Calculated properties

Na3NpO6H2 (Fdd2)
functional: r²SCAN
Kurtz–Perry effective second-harmonic generation coefficient dKP: 1.08 pm/V
maximum SHG coefficient d for parallel pump and harmonic polarizations: 1.63 pm/V
Miller's rule coefficient Δ: 0.165 pm/V

zinc-blende gallium mononitride (F-43m)
functional: r²SCAN
Kurtz–Perry effective second-harmonic generation coefficient dKP: 4.30 pm/V
maximum SHG coefficient d for parallel pump and harmonic polarizations: 5.88 pm/V
index of refraction: 2.346
Miller's rule coefficient Δ: 0.047 pm/V
expt.: refractive index 2.3 (zincblende, at 1550 nm)

Ge2Ta2O7 (Cmc21)
functional: r²SCAN
Kurtz–Perry effective second-harmonic generation coefficient dKP: 3.57 pm/V
maximum SHG coefficient d for parallel pump and harmonic polarizations: 5.29 pm/V
Miller's rule coefficient Δ: 0.045 pm/V

BeCN2 (Cm)
functional: r²SCAN
Kurtz–Perry effective second-harmonic generation coefficient dKP: 11.1 pm/V
maximum SHG coefficient d for parallel pump and harmonic polarizations: 18.6 pm/V
Miller's rule coefficient Δ: 0.379 pm/V